| formula | symmetry | functional | theoretical direct gap Eg,dir [eV] |
|---|---|---|---|
| TaGaF6 | Fm-3m | r2SCANh | 5.364 |